| Compound | Symmetry | Case | Functional | Result |
|---|---|---|---|---|
| PtGe$_{2}$ | Pnnm, #58 | +3% shear strain between [010] and [100] | PBE | mean distance to the nearest neighbour 2.528 Å; shortest distance from Ge to its first shell of neighbours 2.514 Å; longest distance from Ge to its first shell of neighbours 2.581 Å |
| WPI | - | 2D sheet | PBEsol | mean distance to the nearest neighbour 2.549 Å; height between the outermost atoms 3.455 Å; lattice constant a 3.383 Å; mean distance from the I site to its 3 nearest neighbours 2.826 Å |
| Hf$_{3}$ZrTi$_{2}$N$_{6}$ | Pm, #6 | +1.5% biaxial strain in the (001) plane, other dimensions held | PBE | mean distance to the nearest neighbour 2.217 Å; shortest distance from Ti to its first shell of neighbours 2.187 Å; longest distance from Ti to its first shell of neighbours 2.301 Å |
| CuGaSSe | Pmm2, #25 | +2% biaxial strain in the (001) plane, other dimensions held | PBE | mean distance to the nearest neighbour 2.385 Å; shortest distance from S to its first shell of neighbours 2.330 Å; longest distance from S to its first shell of neighbours 2.408 Å |
| CrF3 | R-3c | +3.6% biaxial strain in the (0001) plane, other dimensions held | PBEsol | mean distance to the nearest neighbour 1.915 Å; shortest distance from F to its first shell of neighbours 1.915 Å; longest distance from F to its first shell of neighbours 1.915 Å |
| Ta$_{3}$Al$_{3}$C$_{5}$ | P6$_{3}$/mmc, #194 | on the lattice of Zr3Al3C5 | PBEsol | mean distance to the nearest neighbour 2.131 Å; mean distance from the Ta site to its 6 nearest neighbours 2.339 Å |
| PbZrO3 | P4mm | - | PBEsol | mean distance to the nearest neighbour 2.134 Å; lattice constant a 4.117 Å; lattice constant c 4.254 Å; mean distance from the Zr site to its 5 nearest neighbours 2.063 Å |
| ordered SnS$_{0.5}$Te$_{0.5}$ | R$\bar{3}$m, #166 | on the lattice of Pb2STe | PBEsol | mean distance to the nearest neighbour 3.032 Å; mean distance from the Sn site to its 6 nearest neighbours 3.087 Å |
| BiTeBr | P6$_{3}$mc, #186 | on the lattice of BiTeCl | r2SCAN+D3(BJ) | mean distance to the nearest neighbour 3.029 Å; mean distance from the Br site to its 3 nearest neighbours 3.082 Å |
| ordered Cd$_{0.5}$Zn$_{0.5}$S | Cm, #8 | +5.4% shear strain between [100] and [010] | PBEsol | mean distance to the nearest neighbour 2.372 Å; shortest distance from Zn to its first shell of neighbours 2.308 Å; longest distance from Zn to its first shell of neighbours 2.383 Å |
| LaHfNO$_{2}$ | Pmma, #51 | on the lattice of LaTiNO2 | r2SCAN | mean distance to the nearest neighbour 2.075 Å; mean distance from the Hf site to its 6 nearest neighbours 1.988 Å |
| ordered Ge$_{0.5}$Si$_{0.5}$O$_{2}$ | Cmmm, #65 | +2.4% uniaxial strain along [001], other dimensions held | PBEsol | mean distance to the nearest neighbour 1.823 Å; shortest distance from Ge to its first shell of neighbours 1.883 Å; longest distance from Ge to its first shell of neighbours 1.925 Å |
| Bi4O4SeTe | C2/m | +3% uniaxial strain along [001], other dimensions held | PBE | mean distance to the nearest neighbour 2.569 Å; shortest distance from O to its first shell of neighbours 2.350 Å; longest distance from O to its first shell of neighbours 2.421 Å |
| beta-NaHSO$_{4}$ | - | +3.6% shear strain between [100] and [010] | r2SCAN | mean distance to the nearest neighbour 1.447 Å; shortest distance from H to its first shell of neighbours 1.002 Å; longest distance from H to its first shell of neighbours 1.005 Å |
| TiSnS$_{3}$Te | P3m1, #156 | +1% biaxial strain in the (0001) plane, other dimensions held | PBE+D3(BJ) | mean distance to the nearest neighbour 2.559 Å; shortest distance from Sn to its first shell of neighbours 2.576 Å; longest distance from Sn to its first shell of neighbours 2.580 Å |
| CoPdNi$_{2}$Si$_{2}$Ge$_{2}$ | Pm, #6 | on the lattice of PtPdNi2Si2Ge2 | PBEsol | mean distance to the nearest neighbour 2.349 Å; mean distance from the Co site to its 10 nearest neighbours 2.564 Å |